AlCuTa in Imma / HSE06 / density of states within about 0.4 eV of the Fermi level 0.403 states/eV per atom
Bi₄ZrHf₃Y₄ in C2/m / r2SCAN / density of states within about 0.4 eV of the Fermi level 0.898 states/eV per atom